Formula; Case; Theory; Remark; Result
zero-bias junction of w-Al0.75Y0.25N(0001) with Zr-terminated ZrN(111) on both sides; 8 cation planes thick, ordered alloy with zigzag chains of the rarer cation, rock-salt ZrN strained to fit the film, abrupt single-domain model, planes counted from the interface that the polarization points away from; r2SCAN+rVV10; not checked against measurements; "layer-resolved density of states at EF for cation layer 7 0.0074 per eV per cation; layer-resolved density of states at EF for cation layer 8 0.058 per eV per cation"
(0001)-oriented wurtzite-type Ga0.67Sc0.33N between Ti-terminated TiB2(0001) electrodes at zero bias; 8 cation planes thick, ordered alloy with zigzag chains of the rarer cation, AlB2-type TiB2 strained to fit the film, single domain, planes counted from the interface that the polarization points away from; r2SCAN+rVV10; "not checked against measurements; the electrode is strained by up to 5.3%; an interface reacted"; "layer-resolved density of states at EF for cation layer 7 0.035 per eV per cation; layer-resolved density of states at EF for cation layer 8 0.069 per eV per cation"
a shorted capacitor of tetragonal (P4mm) KNbO3 (001) between TiN(001) electrodes; 16 cation planes thick, ending in NbO2 below and KO above, rock-salt TiN strained to fit the film, started as one domain, polarized away from the top interface, planes counted from the interface that the polarization points away from; r2SCAN+rVV10; "not checked against measurements; the electrode is strained by up to 6.0%"; "layer-resolved density of states at EF for cation layer 7 0.0029 per eV per cation; layer-resolved density of states at EF for cation layer 8 0.18 per eV per cation; layer-resolved density of states at EF for cation layer 9 0.0029 per eV per cation; layer-resolved density of states at EF for cation layer 10 0.21 per eV per cation; layer-resolved density of states at EF for cation layer 11 0.0037 per eV per cation; layer-resolved density of states at EF for cation layer 12 0.30 per eV per cation"
t-PbTiO3(001) (space group P4mm) between VN(001) electrodes in short circuit; 16 cation planes thick, ending in TiO2 below and PbO above, rock-salt VN strained to fit the film, abrupt single-domain model, polarized toward the top interface, planes counted from the interface that the polarization points away from; r2SCAN+rVV10; "not checked against measurements; the electrode is strained by up to 5.3%"; "layer-resolved density of states at EF for cation layer 7 0.059 per eV per cation; layer-resolved density of states at EF for cation layer 8 0.00089 per eV per cation; layer-resolved density of states at EF for cation layer 9 0.083 per eV per cation; layer-resolved density of states at EF for cation layer 10 0.0015 per eV per cation; layer-resolved density of states at EF for cation layer 11 0.14 per eV per cation; layer-resolved density of states at EF for cation layer 12 0.0029 per eV per cation"